formula & space group & system & theory & enthalpy of solution of Sn substituting for Ge [eV] & enthalpy of solution of Sn substituting for Ge at the solubility limit [eV] & misfit volume of substitutional tin on the germanium sublattice [Å3] \\
\hline
Hf$_{2}$AlGe$_{3}$ & No. 38 & dilute limit of Sn doping & r2SCAN meta-GGA & 0.38 & 0.38 & 7.1 \\